We ran HSE06@PBE on monoclinic ordered Ge1.5Si1.5N4 [Pm] (-1.5% uniaxial strain along [100]) and found that its computed min. direct gap is 4.966 eV.